[PBE] cubic PbTiO3 (space group Pm-3m), started as Pmmm: theoretical energy band gap = 1.6 eV